{"formula": "monoclinic InS", "sg": "C2/m", "xc": "PBE+D3(BJ)", "shortest In nearest-neighbor distance [Å]": 2.553}